According to r²SCAN, an In dopant on a Sn site complexed with an Y dopant on a Sn site (In_Sn–Y_Sn) in romarchite (SnO) (charge 0, atom: In with 4 O at 2.33 to 2.36 Å, part of the defect) has a Bader charge of In (ground state) of 0.77 e. According to r²SCAN, a N dopant on an O site complexed with a Ti dopant on an In site (N_O–Ti_In) in cubic In2O3 (charge 0, on the In site with 6 O at 2.13 to 2.23 Å, atom: In with 5 O at 2.14 to 2.24 Å and 1 N at 2.24 Å, 2.2 Å from the defect) has a Bader charge of In (ground state) of 1.89 e and a change in the Bader charge of In (from the perfect crystal) of -0.04 e. According to r2SCAN on r2SCAN+rVV10 geometries, an In atom (in C2H6In; bonded to 2 C, and to Ge of the surface) of the adsorbed product of the step Ge-H* + InMe3 → Ge-InMe2* + CH4 on H/Ge(100)-(2×1) (1 ML, one H per dimer atom) (adsorbate coverage of 0.78 per nm²) (remark: the product may have lower forms) has a Bader charge of In (ground state) of 1.00 e, a Bader charge of In (with the core hole, counting its charge) of 1.18 e and an adsorbate's gain of Bader electrons with the core hole (which overstates the charge transfer) of 0.56. At the r²SCAN level, an In dopant on a C site (In_C) in W2C (P-31m) (most stable of the symmetry-inequivalent sites) shows a Bader charge of In of 0.02 e, a magnetic moment of In of 0 μB, a relaxation volume of 16.9 Å³, a shortest In-W distance of 2.46 Å and a shortest In-C distance of 3.15 Å. According to r2SCAN on r2SCAN+rVV10 geometries, a surface In atom (bonded to 3 P, and to O of the adsorbate; 0.2 Å below the adsorbate-free surface's top heavy atom) beside the adsorbed product of the step MeOH → OMe* + H* (MeOH dissociates at a bond to H) on bare, unpassivated (110) InP (adsorbate coverage of 0.68 per nm²) (remark: the product may have lower forms) has a Bader charge of In (ground state) of 1.18 e and a Bader charge of In (with the core hole, counting its charge) of 1.39 e. According to r²SCAN, an extra In atom in amorphous W4N (relaxed from the largest voids, mean over sites) (remark: a learned potential made the glass) has a Bader charge of In (at the easiest hop's saddle) of 0.12 e, a Bader volume of In (at the easiest hop's saddle) of 17.0 Å³, a magnetic moment of In (at the easiest hop's saddle) of 0 μB and a distance from In to its nearest atom (at the easiest hop's saddle) of 2.40 Å. At the r2SCAN on r2SCAN+rVV10 geometries level, a surface In atom (bonded to 3 As, and to C of the adsorbate; 0.1 Å below the adsorbate-free surface's top heavy atom) beside the adsorbed product of the step AlMe3 → AlMe2* + Me* on bare, unpassivated (110) InAs (adsorbate coverage of 0.64 per nm²) (remark: the product may have lower forms) shows a Bader charge of In (ground state) of 0.94 e and a Bader charge of In (with the core hole, counting its charge) of 1.06 e. According to r²SCAN, substitutional In on the Ta site in amorphous TaB2 (averaged over sites) (remark: a learned potential made the glass) has a Bader charge of In of 0.87 e, a Bader volume of In of 13.5 Å³, a magnetic moment of In of 0 μB and a distance from In to its nearest atom of 2.30 Å.